Computed values

- SnBrI$_3$ in P2$_1$: rVV10 shortest distance from Br to its first shell of neighbours 2.528 Å, longest distance from Br to its first shell of neighbours 2.528 Å
- TlCdFBr2 in P21/m: r²SCAN+rVV10 shortest distance from Br to its first shell of neighbours 2.718 Å, longest distance from Br to its first shell of neighbours 2.854 Å
- BaHBrCl in Pm: HSE06 hybrid DFT shortest distance from Br to its first shell of neighbours 2.901 Å, longest distance from Br to its first shell of neighbours 3.852 Å
- Ag$_2$SnPbBr$_6$ in Cm: r2SCAN meta-GGA shortest distance from Br to its first shell of neighbours 2.638 Å, longest distance from Br to its first shell of neighbours 3.357 Å
- K$_2$CdBr$_2$Cl$_2$ in C2/m: HSE06 hybrid DFT shortest distance from Br to its first shell of neighbours 2.882 Å, longest distance from Br to its first shell of neighbours 2.882 Å